Calculated properties

| Compound | Symmetry | Functional | ε∞ (r2SCAN) |
|---|---|---|---|
| LiBe₂GaSe₄ | I4̄2m | r2SCAN | 5.67 |